DFT results

crystal  symmetry  theory  calculated electronic band gap [eV]  lab value
Ga3SbPAs  P3m1  PBEsol  0.00  -
MgCl2  P-4m2  r²SCAN+D4  5.75  MgCl2 (R-3m): band gap = 9.2 eV